- gallium mononitride (GaN), Ga vacancy (VGa), charge -2, spin 1/2, about Cs symmetry, nucleus: N with 3 Ga at 1.92 to 1.93 Å, with the most spin: DFT-HSE06 ¹⁴N principal hyperfine coupling constant (smallest in magnitude) -0.48 MHz, nitrogen-14 hyperfine interaction tensor eigenvalue with the middle absolute value -0.55 MHz, ¹⁴N HFC tensor principal value of greatest magnitude 116 MHz, core contribution to A_iso(¹⁴N) -39.4 MHz
- beta-trisilicon tetranitride, Si-site Y (YSi), charge +1, spin 1, about Cs symmetry, nucleus: N with 3 Si at 1.73 to 1.75 Å, 2.59 Å from the atom with the most spin: DFT-HSE06 ¹⁴N principal hyperfine coupling constant (smallest in magnitude) 2.81 MHz, nitrogen-14 hyperfine interaction tensor eigenvalue with the middle absolute value 2.88 MHz, ¹⁴N HFC tensor principal value of greatest magnitude 12.3 MHz, core contribution to A_iso(¹⁴N) -3.02 MHz
- disilicon dinitride oxide (Si₂N₂O) (Cmc2₁, no. 36), N on the O site (NO), charge +1, spin 1, about Cs symmetry, nucleus: N with 3 Si at 1.69 to 1.74 Å, 2.79 Å from the atom with the most spin, mean of 2 alike: DFT-HSE06 (remark: HSE06, which gave the structure, may spread the hole too far) ¹⁴N principal hyperfine coupling constant (smallest in magnitude) -0.80 MHz, nitrogen-14 hyperfine interaction tensor eigenvalue with the middle absolute value -0.83 MHz, ¹⁴N HFC tensor principal value of greatest magnitude 3.77 MHz, core contribution to A_iso(¹⁴N) -1.44 MHz
- 4H-carborundum, N-F pair (NC–FC), 4H polytype, charge -1, spin 1/2, on the hexagonal site of C and the quasi-cubic site of C, about C1 symmetry, nucleus: N with 3 Si at 1.73 to 1.80 Å, part of the defect, 3.96 Å from the atom with the most spin: DFT-HSE06 ¹⁴N principal hyperfine coupling constant (smallest in magnitude) -0.08 MHz, nitrogen-14 hyperfine interaction tensor eigenvalue with the middle absolute value -0.09 MHz, ¹⁴N HFC tensor principal value of greatest magnitude 0.20 MHz, core contribution to A_iso(¹⁴N) -0.03 MHz
- aluminium nitride (AlN), Al-site As (AsAl), charge -3, spin 1/2, about C1 symmetry, nucleus: N with 3 Al at 1.79 to 1.81 Å, 2.57 Å from the atom with the most spin: DFT-HSE06 (remark: this charge is never the stable one) ¹⁴N principal hyperfine coupling constant (smallest in magnitude) 34.1 MHz, nitrogen-14 hyperfine interaction tensor eigenvalue with the middle absolute value 34.1 MHz, ¹⁴N HFC tensor principal value of greatest magnitude 59.7 MHz, core contribution to A_iso(¹⁴N) -8.10 MHz